Formula, Case, Theory, Remark, Result
monoclinic HfO2, "Ta at the Hf position (TaHf), charge -1, spin 1, about C1 symmetry, nucleus: O with 3 Hf at 2.12 to 2.24 Å and 1 Ta at 2.21 Å, 2.21 Å from the atom with the most spin", r2SCAN on HSE06 geometries, -, ¹⁷O nuclear quadrupole coupling e²Qq/h -1.09 MHz; net spin within the atom's Voronoi cell 0.071 electrons
substitutional F on one Si site 4.2 Å below the Si-terminated TaSi2(10-12) surface, -, BEEF-vdW on rescaled rev-vdW-DF2 geometries, the same calculation in rev-vdW-DF2 missed its lab check on pure metals, "substitutional formation energy E_f (μ_F from gaseous HF minus 1/2 H2, μ_Si from bulk solid Si) 3.18 eV"
conversion of adsorbed Ir(CH2CHCH2) and adsorbed oxygen into adsorbed Ir(CH2CCH2) and adsorbed OH on Ir(211), -, rev-vdW-DF2, -, "breaking C-H bond distance at the TS 1.34 Å; length of the forming H-O bond in the transition state 1.26 Å; rigid-slab imaginary frequency at the first-order saddle point, given as a positive number 1365 cm⁻¹; total net Bader charge of the adsorbed species in the TS geometry -0.59 e; ZPE correction to Ea,fwd -0.17 eV"
a free-standing (111) film of 3 cation layers cut from monoclinic (P21/c) Hf0.5Zr0.5O2, "Hf and Zr in alternate planes, bare", one-shot HSE06 on r2SCAN+rVV10 orbitals and geometries, not checked against measurements; the k-mesh can miss a band edge, "χ (bulk CBM, two-surface average) 2.58 eV"